First-principles data

aqueous cleavage of the Al-O bond of Al(OH)2(H2O)-OSi(OH)3 (a cluster model of a silicate of Al) by acetic acid, 3 additional explicit waters, etchant concentration 1 mol/L, via initial coordination of the entering group to the metal by r²SCAN-D4/SMD//B3LYP-D4 (remark: this method missed its lab check; in ωB97M-V/SMD it lies below a neighboring minimum, so is no barrier from that side; includes the metal's uptake of water; the metal may hold too few waters; forms with a further bridge, which can be much lower, were left out) => Gibbs energy of the second transition state relative to the separated reactants (H transfer, 25 °C) -21.7 kJ/mol
reaction CH* → C* + H* on Sc/Si-terminated ScSi(010) (axes c < a < b) by r²SCAN+rVV10//rev-vdW-DF2 (remark: not checked against measurements) => reaction energy (each species adsorbed separately) 0.59 eV
a-In–Ga–Zn–O with cation ratio In:Ga:Zn = 1:4:1, O atom (of a hydroxyl; neighbours Ga at 1.83 Å (which has 4 O), Zn at 2.01 Å (5 O); H at 1.008 Å; 1.01 Å from the defect) at interstitial H (charge +1; as a hydroxyl; nearest metals Ga at 2.3 Å, Ga at 2.4 Å, Zn at 2.5 Å, Zn at 2.6 Å and Ga at 3.1 Å) by HSE06 ΔSCF on r²SCAN geometries (remark: a learned potential made the glass; without the cell's charged background, about 0.2 eV higher per unit of positive charge) => core-level O 1s binding-energy shift (relative to its element's mean in the defect-free film) 1.50 eV
hafnium zirconate (HfZrO4) (space group Pc), (Mg_Hf–W_Hf) defect complex, polar orthorhombic phase, Hf and Zr in alternate (001) planes, charge +1, spin 1/2, about C1 symmetry, nucleus: O with 1 Mg at 2.10 Å, 1 Hf at 2.28 Å and 1 Zr at 2.28 Å, with the most spin by HSE06 => principal ¹⁷O hyperfine value (smallest in size) 80.0 MHz, principal ¹⁷O hyperfine value (middle in size) 81.3 MHz, principal ¹⁷O hyperfine value (largest in size) -306 MHz, core-polarization part of the isotropic ¹⁷O hyperfine coupling 110 MHz
product complex of the gas-phase ligand exchange GeH4 + Al(N(CH3)2)3 → GeH3N(CH3)2 + AlH(N(CH3)2)2, spin-zero state by ωB97X-D3(BJ) => entropy at 298 K and 1 bar relative to the separated reactants -154.6 J/(mol K), Ge-N distance (additional bond between the two reactants) 2.80 Å, Ge-N Mayer bond order (additional bond between the two reactants) 0.13, total Hirshfeld charge on the first reactant's atoms -0.01 e
β-Si3N4(0001) with 6.0 NH2 and 6.0 NH per nm², after adding 5.3 HCl per nm², one impact of a neutral 25 eV Ar atom, incident along the normal, on a line that passes 1.56 Å from Cl 2.5 Å above the top and 0.60 Å from H 0.7 Å above the top, slab at 0 K, depths below the host's highest atom, negative above it by r²SCAN molecular dynamics (remark: one trajectory, not a mean) => kinetic energy of the projectile (at 1.2 fs) 25.01 eV, kinetic energy of the projectile (at 7.1 fs) 24.89 eV, kinetic energy of the projectile (at 13 fs) 24.16 eV, kinetic energy of the projectile (at 19 fs) 21.61 eV, kinetic energy of the projectile (at 25.3 fs) 18.32 eV, kinetic energy of the projectile (at 32.1 fs) 18.13 eV
clean (111) surface of silver, surface Ag atom (bonded to 9 Ag, and to Mo of the adsorbate; 0.1 Å below the adsorbate-free surface's top heavy atom) beside the adsorbed product of the step MoO2Cl2 → MoO2Cl* + Cl*, at a coverage of 0.87/nm² by r²SCAN on r²SCAN+rVV10 geometries (remark: the product may have lower forms) => Bader charge of Ag (ground state) -0.15 e, Bader charge of Ag (with the core hole, counting its charge) 0.25 e
Ru replacing Si at the (113) twin boundary in C54-phase TiSi2, Si-site substitution at a distance of 1.8 Å from the boundary plane, 0.72 nm² per solute atom, lattice parameters ordered a < b < c by r²SCAN (remark: not checked against measurements) => segregation energy from a substitutional site in bulk TiSi2 (negative if bound) -1.09 eV
Al2SbAs (space group P-4m2), point defect O_Sb, ordered alloy by HSE06 (remark: spin-orbit coupling matters here, and is left out; this method missed its lab check) => transition level above valence band (+1/-1) 0.54 eV, transition level below conduction band (+1/-1) 0.80 eV
monoclinic HfO2(-111), starting from the bare surface, with 2 Cl put in place of O at 3.1 per nm², recoil ejection of HfCl from the surface, single trajectory, E_recoil = 25.31 eV, HfCl with its bridging ligands kicked collectively along the outward normal, 4 Hf–O + 1 Hf–Cl + 1 Cl–Hf bonds to the surface, Hf depth 2.33 Å below the top atom, cell area 1.31 nm², 0 K, leaving fragment = kicked atoms + ligands still attached − any lost by r²SCAN molecular dynamics => magnetic moment within the departing fragment's atomic spheres (at 338.8 fs) 0.00 μB
wurtzite aluminium nitride, point defect Cr_Al, charge -2, spin 5/2, about C3v symmetry, nucleus: N with 4 Al at 1.88 to 1.90 Å, 3.22 Å from the atom with the most spin by r²SCAN on HSE06 geometries (remark: in a test radical the isotropic part was over 25% off the all-electron value) => isotropic ¹⁴N hyperfine coupling a 2.00 MHz, axial ¹⁴N hyperfine coupling b (A∥ = a + 2b) 0.27 MHz
diamond (carbon), (Mg_C–Va_C) defect complex, charge -1, spin 3/2, about C2h symmetry, nucleus: C with 4 C at 1.53 to 1.55 Å, 2.41 Å from the atom with the most spin, mean of 4 alike, the higher in isotropic coupling's size of 2 such by r²SCAN on HSE06 geometries (remark: the ground state is unsure; in a test radical the isotropic part was over 25% off the all-electron value) => isotropic ¹³C hyperfine coupling a 7.77 MHz, axial ¹³C hyperfine coupling b (A∥ = a + 2b) 1.25 MHz
bare Mo(110), band of the antisymmetric deformation of CH3 bonded to O (2 modes per cell) at the reacting site before the step OMe* + H* → MeOH (earlier: MeOH dissociates at a bond to H), 1.1 nm² cell by PBEsol (remark: not checked against measurements) => infrared intensity (per cell, field normal to the surface) 0.2 km/mol
gas-phase protolysis Rh(EtCp)(chd) + PH3 → Rh(PH2)(chd) + EtCpH, EtCpH: 1-ethylcyclopentadiene, chd: 1,3-cyclohexadiene by ωB97X-D3(BJ) => Rh-C distance (reacting bond in the first reactant) 2.21 Å, Rh-C Mayer bond order (reacting bond in the first reactant) 1.84, Hirshfeld charge on the Rh in the first reactant 0.33 e, H-P distance (reacting bond in the second reactant) 1.42 Å, H-P Mayer bond order (reacting bond in the second reactant) 0.98
surface decomposition of CH3CCHCCH2* to CH3CCHCCH* + H* on the Al termination of Ni2Al3(10-11) by harmonic transition-state theory on RPBE//rev-vdW-DF2 => log10 of the forward rate constant in s⁻¹ (200 °C) 1.6, log10 of the forward rate constant in s⁻¹ (300 °C) 3.7, log10 of the forward rate constant in s⁻¹ (400 °C) 5.2, log10 of the backward rate constant in s⁻¹ (300 °C, per site at unit coverages) 2.3
anatase TiO2 with 1 Zn for Ti and 2 Ta for Ti in 16 formula units, lowest arrangement found, stress-free, space group P-4m2 by HSE06 on r²SCAN+rVV10 geometries (remark: not checked against measurements) => theoretical band gap 3.7 eV